{"formula": "TiLi2F6", "sg": "P-31m, no. 162", "xc": "GW (G0W0@HSE06)", "calculated direct band gap [eV]": 9.665}
{"formula": "RbMgCuSe2", "sg": "P2/c", "case": "on the lattice of KMgCuSe2", "xc": "DFT-HSE06", "calculated direct band gap [eV]": 3.501}
{"formula": "Si3Ge2Sn", "sg": "Imm2", "xc": "HISS", "calculated direct band gap [eV]": 1.050, "reciprocal of the direction-averaged inverse hole effective mass [m_e]": 0.165}
{"formula": "AlYO3", "sg": "P3m1, no. 156", "xc": "DFT-HSE06", "calculated direct band gap [eV]": 4.630}